| formula | symmetry | system | functional | result |
|---|---|---|---|---|
| Ba2AlSbO6 | Fm-3m | (100) surface, ending in half a plane of Ba2O2 over AlSbO4 | r2SCAN meta-GGA | outward displacement of the outermost Ba atoms relative to the slab centre -0.07 angstrom; outward displacement of the outermost O atoms relative to the slab centre 0.02 angstrom |
| YbSn | No. 123 | (100) surface, top layer a half layer of Sn, then Yb | r2SCAN meta-GGA | outward displacement of the outermost Sn atoms relative to the slab centre -0.43 angstrom |
| BaPb2(CO3)2F2 | No. 166 | (10-11) surface, top layer Pb, then O (out of 3 O), F, C, 2 O (out of 3 O) and Ba | r2SCAN+rVV10 | outward displacement of the outermost Pb atoms relative to the slab centre -0.27 angstrom |
| antimony triselenide | No. 12 | (20-1) surface, top layer Se, then Sb | r2SCAN+rVV10 | outward displacement of the outermost Se atoms relative to the slab centre -0.10 angstrom |
| smirnite (Bi2O2(TeO3)) | - | (120) surface, top layer Te, then BiO | r2SCAN+rVV10 | outward displacement of the outermost Te atoms relative to the slab centre -0.38 angstrom |
| Ba6Os2ON6 | No. 148 | (0001) surface, top layer Ba3OsN3, then O | r2SCAN meta-GGA | outward displacement of the outermost Ba atoms relative to the slab centre -0.08 angstrom; outward displacement of the outermost N atoms relative to the slab centre -0.16 angstrom; outward displacement of the outermost Os atoms relative to the slab centre -0.20 angstrom |
| TbFe2Si2 | No. 139 | (001) surface, top layer a half layer of Tb, then Si | r2SCAN meta-GGA | outward displacement of the outermost Tb atoms relative to the slab centre -0.25 angstrom |
| Zn2FeAl3O8 | No. 166 | (01-12) surface, top layer a half layer of Al2O4, then Zn | r2SCAN+U | outward displacement of the outermost Al atoms relative to the slab centre -0.13 angstrom |
| Hg2SnS2Br2 | No. 14 | (100) surface, top layer Br, then Hg | r2SCAN+rVV10 | outward displacement of the outermost Br atoms relative to the slab centre -0.06 angstrom |
| CrB-type calcium monosilicide | No. 63 | (001) surface, top layer CaSi, then CaSi | r2SCAN meta-GGA | outward displacement of the outermost Ca atoms relative to the slab centre 0.24 angstrom; outward displacement of the outermost Si atoms relative to the slab centre 0.07 angstrom |
| Na2Pr4O2Cl9 | No. 11 | (001) surface, top layer Cl, then 2 Na | r2SCAN meta-GGA | outward displacement of the outermost Cl atoms relative to the slab centre -0.01 angstrom |
| CaNi2Si2 | I4/mmm | (103) surface, ending in Ni over Si | r2SCAN meta-GGA | outward displacement of the outermost Ni atoms relative to the slab centre -0.31 angstrom |
| TlYbS2 | No. 166 | (10-11) surface, top layer a half layer of Tl, then S | r2SCAN meta-GGA | outward displacement of the outermost Tl atoms relative to the slab centre 0.22 angstrom |
| Ag2SbBS4 | No. 31 | (100) surface, top layer a half layer of Ag, then S, SbBS2, S, 2 Ag and S | r2SCAN meta-GGA | outward displacement of the outermost Ag atoms relative to the slab centre -1.10 angstrom |
| strontium peroxide | No. 15 | (110) surface, top layer O, then Sr | r2SCAN meta-GGA | outward displacement of the outermost O atoms relative to the slab centre -0.30 angstrom |
| La5Zn2Sn | No. 140 | (001) surface, top layer a half layer of Sn, then 2 La | r2SCAN meta-GGA | outward displacement of the outermost Sn atoms relative to the slab centre -0.13 angstrom |
| TlYTe2 | No. 166 | (10-14) surface, top layer Te, then TlY | r2SCAN+rVV10 | outward displacement of the outermost Te atoms relative to the slab centre 0.03 angstrom |
| erbium oxyselenide | No. 164 | (01-11) surface, top layer O, then Er | r2SCAN meta-GGA | outward displacement of the outermost O atoms relative to the slab centre -0.19 angstrom |
| Y2Ni2In | No. 127 | (100) surface, top layer Y, then Ni | r2SCAN meta-GGA | outward displacement of the outermost Y atoms relative to the slab centre -0.12 angstrom |
| SrGa2Sb2O7 | No. 155 | (0001) surface, top layer a half layer of O, then Sb | r2SCAN meta-GGA | outward displacement of the outermost O atoms relative to the slab centre -0.53 angstrom |
| LaRh3B | No. 221 | (110) surface, top layer a half layer of Rh, then LaRhB | r2SCAN meta-GGA | outward displacement of the outermost Rh atoms relative to the slab centre -0.29 angstrom |
| cotunnite-type lead(II) bromide | - | (001) surface, top layer Br, then Pb | r2SCAN+rVV10 | outward displacement of the outermost Br atoms relative to the slab centre 0.14 angstrom |
| RbC2N7O6 | No. 2 | (001) surface, top layer O, then N | r2SCAN meta-GGA | outward displacement of the outermost O atoms relative to the slab centre -0.01 angstrom |
| DyNi2P2 | No. 139 | (101) surface, top layer P, then Ni | r2SCAN meta-GGA | outward displacement of the outermost P atoms relative to the slab centre -0.04 angstrom |